Q: What does HISS give for MoGe₅N₈ in Pm (dopant pair: middle) (remark: doubtful)?
A: The computed widest gap near the Fermi level is 1.089 eV.

Task: estimate the HSE06 result for PtPS in P2₁3.
Answer: density of states within about 0.4 eV of the Fermi level 0.390 states/eV per atom

Q: What does HSE06 give for the (100) surface of CsNaHgTe2 in I-4m2 (7.1 Å film)?
A: The computed smallest direct gap is 1.124 eV.

Task: estimate the r2SCAN result for the CaMg₂S₃(0 1 0) surface in Immm (8.1 Å thick).
Answer: electron affinity 1.68 eV

Task: estimate the HSE06 result for the Zr₄NiCu(1 0 0) surface in I422 (9.8 Å thick) (remark: doubtful: it includes the strain energy of another functional's geometry).
Answer: surface energy 1.86 J/m2

Task: estimate the r2SCAN result for PtNi₂Si₃ in R3m.
Answer: density of states within about 0.4 eV of the Fermi level 0.393 states/eV per atom

Task: estimate the PBEsol result for a neutral vacant indium site (site 1 of 2) in ScTiCu₄In₂ in P4/mmm (32 atoms per supercell, pure elements as reference).
Answer: formation energy 2.24 eV

Task: estimate the r2SCAN result for the U₂SbN₂(1 0 1) surface in I4/mmm (7.3 Å thick).
Answer: magnetic moment 0.60 μB/atom

Task: estimate the PBEsol+DMFT result for a neutral vacant titanium site in TiMnAl₂ in P4/mmm (supercell of 32 atoms).
Answer: largest lasting moment of a d shell in the paramagnet 2.788 μB and largest instantaneous moment of a d shell 3.115 μB

Q: What does HSEsol give for LaYSbTe in R3m?
A: The density of states within about 0.4 eV of the Fermi level is 0.369 states/eV per atom.

Q: What does MS-PBEl give for a neutral sulfur-on-selenium antisite (next to 3 Mo) in NbMo₃S₄Se₄ in P-6m2 (supercell of 36 atoms)?
A: The density of states within about 0.4 eV of the Fermi level is 0.218 states/eV per atom.

Q: What does EAM (force field) give for Ti₂NiPtAl₁₀ in I4/mmm (remark: doubtful: it relaxed to a cell whose proportions differ from the given one's by over 8%)?
A: The bulk modulus is 69 GPa.

Task: estimate the MACE-MPA-0 (machine-learned potential) result for Hg substituting for Cu in Cu2CoSnSe4 in I-42m (1 in 8).
Answer: substitution energy 0.32 eV

Task: estimate the r2SCAN result for Zn₃HgSSeTe₂ in Fmm2.
Answer: formation energy -0.56 eV/atom

When CuTa2O6 (phase not stated) is measured, the band gap is 2.4 eV.
Task: estimate the PBE0 result for copper(II) tantalate (CuTa₂O₆) in Imm2 (remark: doubtful).
Answer: computed widest gap near the Fermi level 3.950 eV

Q: What does PET-OMAD-S (machine-learned potential) give for Zn₂Al₃ in P-3m1?
A: The formation energy is 0.04 eV/atom.